Computed values

Q: What does HSE06 + SOC give for electrons in ScIrGe (Pnma)?
A: The S at carrier concentration 1e+18 cm⁻³ and T = 300 K is 17 μV/K, the S at carrier concentration 1e+19 cm⁻³ and T = 300 K is 14 μV/K, the S at carrier concentration 1e+20 cm⁻³ and T = 300 K is -8 μV/K and the S at carrier concentration 1e+21 cm⁻³ and T = 300 K is -54 μV/K.

Task: estimate the r2SCAN + SOC result for holes in TiRuIrIn (F-43m) (remark: The undoped crystal's own electrons and holes change the coefficient by 10 μV/K or more up to 10²⁰ per cm³ at 300 K, up to 10²⁰ at 600 K and up to 10²⁰ at 900 K, and the second set's often at heavier doping and lower temperature too. Those values, of which some even have their sign reversed, hang on the overlap, and on giving electrons and holes the same relaxation time. HSE06 gives these bands a gap of 0.26 eV).
Answer: S at carrier concentration 1e+18 cm⁻³ and T = 300 K -28 μV/K, S at carrier concentration 1e+19 cm⁻³ and T = 300 K -24 μV/K, S at carrier concentration 1e+20 cm⁻³ and T = 300 K 15 μV/K and S at carrier concentration 1e+21 cm⁻³ and T = 300 K 19 μV/K

Task: estimate the HSE06 + SOC result for electrons in Al$_{2}$SeO$_{6}$ (Pnnm).
Answer: S at carrier concentration 1e+18 cm⁻³ and T = 300 K -443 μV/K, S at carrier concentration 1e+19 cm⁻³ and T = 300 K -250 μV/K, S at carrier concentration 1e+20 cm⁻³ and T = 300 K -90 μV/K and S at carrier concentration 1e+21 cm⁻³ and T = 300 K -73 μV/K

Task: estimate the r2SCAN + SOC result for electrons in Sr2Bi3 (Pnna) (remark: The undoped crystal's own electrons and holes change the coefficient by 10 μV/K or more up to 10²¹ per cm³ at 300 K, up to 10²¹ at 600 K and up to 10²¹ at 900 K, and the second set's often at heavier doping and lower temperature too. Those values hang on the overlap, and on giving electrons and holes the same relaxation time. r2SCAN can close a real gap. HSE06 gives these bands no gap).
Answer: S at carrier concentration 1e+18 cm⁻³ and T = 300 K -8 μV/K, S at carrier concentration 1e+19 cm⁻³ and T = 300 K -8 μV/K, S at carrier concentration 1e+20 cm⁻³ and T = 300 K -8 μV/K and S at carrier concentration 1e+21 cm⁻³ and T = 300 K -6 μV/K

Task: estimate the HSE06 + SOC result for electrons in Sr2Sn3O8 (C2/m).
Answer: S at carrier concentration 1e+18 cm⁻³ and T = 300 K -365 μV/K, S at carrier concentration 1e+19 cm⁻³ and T = 300 K -178 μV/K and S at carrier concentration 1e+20 cm⁻³ and T = 300 K -52 μV/K

Q: What does HSE06 + SOC give for electrons in RuB2-type OsB$_{2}$?
A: The S at carrier concentration 1e+18 cm⁻³ and T = 300 K is 0 μV/K, the S at carrier concentration 1e+19 cm⁻³ and T = 300 K is 0 μV/K, the S at carrier concentration 1e+20 cm⁻³ and T = 300 K is 0 μV/K and the S at carrier concentration 1e+21 cm⁻³ and T = 300 K is -1 μV/K.

Q: What does r2SCAN + SOC give for holes in Ba$_{5}$P$_{4}$ (Cmce) (remark: The undoped crystal's own electrons and holes change the coefficient by 10 μV/K or more up to 10¹⁸ per cm³ at 900 K, and the second set's often at heavier doping and lower temperature too. Those values hang on the gap, and on giving electrons and holes the same relaxation time. r2SCAN usually makes a gap too narrow. HSE06 gives these bands a gap of 1.52 eV)?
A: The S at carrier concentration 1e+18 cm⁻³ and T = 300 K is 524 μV/K, the S at carrier concentration 1e+19 cm⁻³ and T = 300 K is 329 μV/K, the S at carrier concentration 1e+20 cm⁻³ and T = 300 K is 157 μV/K and the S at carrier concentration 1e+21 cm⁻³ and T = 300 K is 59 μV/K.

Q: What does HSE06 + SOC give for holes in monoclinic ScOF (P21/c)?
A: The S at carrier concentration 1e+18 cm⁻³ and T = 300 K is 742 μV/K, the S at carrier concentration 1e+19 cm⁻³ and T = 300 K is 544 μV/K, the S at carrier concentration 1e+20 cm⁻³ and T = 300 K is 347 μV/K and the S at carrier concentration 1e+21 cm⁻³ and T = 300 K is 162 μV/K.

Q: What does HSE06 + SOC give for holes in BiGaO$_{3}$ (R3c)?
A: The S at carrier concentration 1e+18 cm⁻³ and T = 300 K is 728 μV/K, the S at carrier concentration 1e+19 cm⁻³ and T = 300 K is 530 μV/K, the S at carrier concentration 1e+20 cm⁻³ and T = 300 K is 335 μV/K and the S at carrier concentration 1e+21 cm⁻³ and T = 300 K is 158 μV/K.

Task: estimate the HSE06 + SOC result for holes in MgGaAlSe$_{4}$ (I$\bar{4}$).
Answer: S at carrier concentration 1e+18 cm⁻³ and T = 300 K 558 μV/K, S at carrier concentration 1e+19 cm⁻³ and T = 300 K 364 μV/K, S at carrier concentration 1e+20 cm⁻³ and T = 300 K 192 μV/K and S at carrier concentration 1e+21 cm⁻³ and T = 300 K 71 μV/K

Task: estimate the r2SCAN + SOC result for electrons in HfZr$_{2}$Pt$_{4}$Sb$_{4}$ (I$\bar{4}$2m) (remark: The undoped crystal's own electrons and holes change the coefficient by 10 μV/K or more up to 10¹⁸ per cm³ at 900 K, and the second set's often at heavier doping and lower temperature too. Those values hang on the gap, and on giving electrons and holes the same relaxation time. HSE06 gives these bands a gap of 1.15 eV).
Answer: S at carrier concentration 1e+18 cm⁻³ and T = 300 K -375 μV/K, S at carrier concentration 1e+19 cm⁻³ and T = 300 K -188 μV/K, S at carrier concentration 1e+20 cm⁻³ and T = 300 K -74 μV/K and S at carrier concentration 1e+21 cm⁻³ and T = 300 K -53 μV/K

Task: estimate the r2SCAN + SOC result for electrons in Mo$_{3}$Te$_{2}$Se$_{2}$S$_{2}$ (P3m1) (remark: The undoped crystal's own electrons and holes change the coefficient by 10 μV/K or more up to 10²⁰ per cm³ at 300 K, up to 10²⁰ at 600 K and up to 10²⁰ at 900 K, and the second set's often at heavier doping and lower temperature too. Those values, of which some even have their sign reversed, hang on the overlap, and on giving electrons and holes the same relaxation time. r2SCAN can close a real gap. HSE06 gives these bands no gap).
Answer: S at carrier concentration 1e+18 cm⁻³ and T = 300 K 23 μV/K, S at carrier concentration 1e+19 cm⁻³ and T = 300 K 20 μV/K, S at carrier concentration 1e+20 cm⁻³ and T = 300 K -15 μV/K and S at carrier concentration 1e+21 cm⁻³ and T = 300 K -12 μV/K

Task: estimate the r2SCAN + SOC result for electrons in CaBi4S7 (Cm) (remark: The undoped crystal's own electrons and holes change the coefficient by 10 μV/K or more up to 10¹⁸ per cm³ at 900 K, and the second set's often at heavier doping and lower temperature too. Those values hang on the gap, and on giving electrons and holes the same relaxation time. r2SCAN usually makes a gap too narrow. HSE06 gives these bands a gap of 1.00 eV).
Answer: S at carrier concentration 1e+18 cm⁻³ and T = 300 K -398 μV/K, S at carrier concentration 1e+19 cm⁻³ and T = 300 K -208 μV/K and S at carrier concentration 1e+20 cm⁻³ and T = 300 K -58 μV/K

Q: What does r2SCAN + SOC give for holes in IrBiAs (P2$_{1}$/c) (remark: The undoped crystal's own electrons and holes change the coefficient by 10 μV/K or more up to 10¹⁸ per cm³ at 300 K, up to 10²⁰ at 600 K and up to 10²⁰ at 900 K, and the second set's often at heavier doping and lower temperature too. Those values hang on the gap, and on giving electrons and holes the same relaxation time. r2SCAN usually makes a gap too narrow. HSE06 gives these bands a gap of 0.35 eV)?
A: The S at carrier concentration 1e+18 cm⁻³ and T = 300 K is 207 μV/K, the S at carrier concentration 1e+19 cm⁻³ and T = 300 K is 275 μV/K, the S at carrier concentration 1e+20 cm⁻³ and T = 300 K is 124 μV/K and the S at carrier concentration 1e+21 cm⁻³ and T = 300 K is 43 μV/K.

Task: estimate the r2SCAN + SOC result for holes in AgAuGa$_{2}$Te$_{4}$ (I$\bar{4}$) (remark: The undoped crystal's own electrons and holes change the coefficient by 10 μV/K or more up to 10¹⁸ per cm³ at 300 K, up to 10¹⁹ at 600 K and up to 10¹⁹ at 900 K, and the second set's often at heavier doping and lower temperature too. Those values, of which some even have their sign reversed, hang on the gap, and on giving electrons and holes the same relaxation time. r2SCAN usually makes a gap too narrow. HSE06 gives these bands a gap of 0.58 eV).
Answer: S at carrier concentration 1e+18 cm⁻³ and T = 300 K 331 μV/K, S at carrier concentration 1e+19 cm⁻³ and T = 300 K 184 μV/K, S at carrier concentration 1e+20 cm⁻³ and T = 300 K 86 μV/K and S at carrier concentration 1e+21 cm⁻³ and T = 300 K 32 μV/K

Q: What does HSE06 + SOC give for electrons in ordered AgAlTe$_{1.5}$Se$_{0.5}$ (C2)?
A: The S at carrier concentration 1e+18 cm⁻³ and T = 300 K is -258 μV/K, the S at carrier concentration 1e+19 cm⁻³ and T = 300 K is -97 μV/K and the S at carrier concentration 1e+20 cm⁻³ and T = 300 K is -26 μV/K.

Q: What does HSE06 + SOC give for holes in ordered Hf$_{0.75}$Ti$_{0.25}$O$_{2}$ (P$\bar{1}$)?
A: The S at carrier concentration 1e+18 cm⁻³ and T = 300 K is 685 μV/K, the S at carrier concentration 1e+19 cm⁻³ and T = 300 K is 487 μV/K, the S at carrier concentration 1e+20 cm⁻³ and T = 300 K is 291 μV/K and the S at carrier concentration 1e+21 cm⁻³ and T = 300 K is 108 μV/K.

Task: estimate the HSE06 + SOC result for holes in K4BeP2 (R-3m).
Answer: S at carrier concentration 1e+18 cm⁻³ and T = 300 K 780 μV/K, S at carrier concentration 1e+19 cm⁻³ and T = 300 K 582 μV/K, S at carrier concentration 1e+20 cm⁻³ and T = 300 K 384 μV/K and S at carrier concentration 1e+21 cm⁻³ and T = 300 K 184 μV/K

Task: estimate the HSE06 + SOC result for holes in Ca$_{4}$V$_{2}$O$_{9}$ (P$\bar{3}$c1) (remark: The holes are so heavy that they may hop rather than move in bands, which the calculation assumes).
Answer: S at carrier concentration 1e+18 cm⁻³ and T = 300 K 841 μV/K, S at carrier concentration 1e+19 cm⁻³ and T = 300 K 643 μV/K, S at carrier concentration 1e+20 cm⁻³ and T = 300 K 444 μV/K and S at carrier concentration 1e+21 cm⁻³ and T = 300 K 242 μV/K

Task: estimate the HSE06 + SOC result for holes in beta-PbO2 (P42/mnm).
Answer: S at carrier concentration 1e+18 cm⁻³ and T = 300 K -39 μV/K, S at carrier concentration 1e+19 cm⁻³ and T = 300 K 152 μV/K, S at carrier concentration 1e+20 cm⁻³ and T = 300 K 289 μV/K and S at carrier concentration 1e+21 cm⁻³ and T = 300 K 128 μV/K

Task: estimate the r2SCAN + SOC result for holes in Ba$_{3}$Ta$_{2}$O$_{8}$ (R$\bar{3}$m) (remark: The holes are so heavy that they may hop rather than move in bands, which the calculation assumes).
Answer: S at carrier concentration 1e+18 cm⁻³ and T = 300 K 791 μV/K, S at carrier concentration 1e+19 cm⁻³ and T = 300 K 593 μV/K, S at carrier concentration 1e+20 cm⁻³ and T = 300 K 395 μV/K and S at carrier concentration 1e+21 cm⁻³ and T = 300 K 198 μV/K

Task: estimate the HSE06 + SOC result for holes in LiCa2SiN3 (P21/c).
Answer: S at carrier concentration 1e+18 cm⁻³ and T = 300 K 741 μV/K, S at carrier concentration 1e+19 cm⁻³ and T = 300 K 543 μV/K, S at carrier concentration 1e+20 cm⁻³ and T = 300 K 346 μV/K and S at carrier concentration 1e+21 cm⁻³ and T = 300 K 154 μV/K

Task: estimate the HSE06 + SOC result for electrons in BaCaAs2 (P-62m).
Answer: S at carrier concentration 1e+18 cm⁻³ and T = 300 K -490 μV/K, S at carrier concentration 1e+19 cm⁻³ and T = 300 K -301 μV/K, S at carrier concentration 1e+20 cm⁻³ and T = 300 K -152 μV/K and S at carrier concentration 1e+21 cm⁻³ and T = 300 K -14 μV/K

Task: estimate the HSE06 + SOC result for electrons in GeP$_{7}$ (P2$_{1}$/c).
Answer: S at carrier concentration 1e+18 cm⁻³ and T = 300 K -558 μV/K, S at carrier concentration 1e+19 cm⁻³ and T = 300 K -360 μV/K, S at carrier concentration 1e+20 cm⁻³ and T = 300 K -173 μV/K and S at carrier concentration 1e+21 cm⁻³ and T = 300 K -54 μV/K

Task: estimate the HSE06 + SOC result for holes in LiGe$_{2}$N$_{3}$ (Cmc2$_{1}$).
Answer: S at carrier concentration 1e+18 cm⁻³ and T = 300 K 632 μV/K, S at carrier concentration 1e+19 cm⁻³ and T = 300 K 436 μV/K, S at carrier concentration 1e+20 cm⁻³ and T = 300 K 262 μV/K and S at carrier concentration 1e+21 cm⁻³ and T = 300 K 157 μV/K

Task: estimate the r2SCAN + SOC result for electrons in MgCd$_{2}$O$_{3}$ (Cmc2$_{1}$).
Answer: S at carrier concentration 1e+18 cm⁻³ and T = 300 K -308 μV/K, S at carrier concentration 1e+19 cm⁻³ and T = 300 K -133 μV/K and S at carrier concentration 1e+20 cm⁻³ and T = 300 K -37 μV/K

Q: What does r2SCAN + SOC give for holes in TmCuGe (P6$_{3}$/mmc) (remark: The undoped crystal's own electrons and holes change the coefficient by 10 μV/K or more up to 10²¹ per cm³ at 300 K, up to 10²¹ at 600 K and up to 10²¹ at 900 K, and the second set's often at heavier doping and lower temperature too. Those values, of which some even have their sign reversed, hang on the overlap, and on giving electrons and holes the same relaxation time. r2SCAN can close a real gap. In the DFT code and without spin-orbit coupling, HSE06 gives these bands no gap)?
A: The S at carrier concentration 1e+18 cm⁻³ and T = 300 K is -12 μV/K, the S at carrier concentration 1e+19 cm⁻³ and T = 300 K is -12 μV/K, the S at carrier concentration 1e+20 cm⁻³ and T = 300 K is -12 μV/K and the S at carrier concentration 1e+21 cm⁻³ and T = 300 K is -10 μV/K.

Task: estimate the HSE06 + SOC result for holes in MoN$_{2}$ (P6$_{3}$/mmc).
Answer: S at carrier concentration 1e+18 cm⁻³ and T = 300 K 443 μV/K, S at carrier concentration 1e+19 cm⁻³ and T = 300 K 251 μV/K, S at carrier concentration 1e+20 cm⁻³ and T = 300 K 105 μV/K and S at carrier concentration 1e+21 cm⁻³ and T = 300 K 36 μV/K

Q: What does r2SCAN + SOC give for holes in BaGe$_{7}$P$_{12}$ (R$\bar{3}$) (remark: The undoped crystal's own electrons and holes change the coefficient by 10 μV/K or more up to 10¹⁸ per cm³ at 900 K, and the second set's often at heavier doping and lower temperature too. Those values hang on the gap, and on giving electrons and holes the same relaxation time. r2SCAN usually makes a gap too narrow. HSE06 gives these bands a gap of 1.62 eV)?
A: The S at carrier concentration 1e+18 cm⁻³ and T = 300 K is 511 μV/K, the S at carrier concentration 1e+19 cm⁻³ and T = 300 K is 316 μV/K, the S at carrier concentration 1e+20 cm⁻³ and T = 300 K is 144 μV/K and the S at carrier concentration 1e+21 cm⁻³ and T = 300 K is 63 μV/K.

Q: What does r2SCAN + SOC give for holes in hexagonal ZrO (remark: The undoped crystal's own electrons and holes change the coefficient by 10 μV/K or more up to 10²⁰ per cm³ at 300 K, up to 10²¹ at 600 K and up to 10²¹ at 900 K, and the second set's often at heavier doping and lower temperature too. Those values hang on the overlap, and on giving electrons and holes the same relaxation time. r2SCAN can close a real gap. HSE06 gives these bands no gap)?
A: The S at carrier concentration 1e+18 cm⁻³ and T = 300 K is 9 μV/K, the S at carrier concentration 1e+19 cm⁻³ and T = 300 K is 11 μV/K, the S at carrier concentration 1e+20 cm⁻³ and T = 300 K is 21 μV/K and the S at carrier concentration 1e+21 cm⁻³ and T = 300 K is 25 μV/K.

Q: What does r2SCAN + SOC give for holes in alpha-SmB₃O₆?
A: The S at carrier concentration 1e+18 cm⁻³ and T = 300 K is 656 μV/K, the S at carrier concentration 1e+19 cm⁻³ and T = 300 K is 458 μV/K, the S at carrier concentration 1e+20 cm⁻³ and T = 300 K is 264 μV/K and the S at carrier concentration 1e+21 cm⁻³ and T = 300 K is 102 μV/K.

Task: estimate the r2SCAN + SOC result for holes in PrBi (Fm$\bar{3}$m) (remark: The undoped crystal's own electrons and holes change the coefficient by 10 μV/K or more up to 10²⁰ per cm³ at 300 K, up to 10²¹ at 600 K and up to 10²¹ at 900 K, and the second set's often at heavier doping and lower temperature too. Those values, of which some even have their sign reversed, hang on the overlap, and on giving electrons and holes the same relaxation time. r2SCAN can close a real gap. In the DFT code and without spin-orbit coupling, HSE06 gives these bands no gap).
Answer: S at carrier concentration 1e+18 cm⁻³ and T = 300 K -13 μV/K, S at carrier concentration 1e+19 cm⁻³ and T = 300 K -13 μV/K, S at carrier concentration 1e+20 cm⁻³ and T = 300 K -13 μV/K and S at carrier concentration 1e+21 cm⁻³ and T = 300 K 14 μV/K